First-principles data

Task: estimate the r2SCAN result for wurtzite GaN alloyed with Ca and Hf at 16.7% and 16.7% of the cation sites, respectively (zero stress, single Ga32Ca8Hf8N48 SQS, monodomain state) (remark: not checked against measurements).
Answer: elastic constant C11 246 GPa, elastic constant C12 121 GPa, elastic constant C13 108 GPa, elastic constant C33 221 GPa and elastic constant C44 67 GPa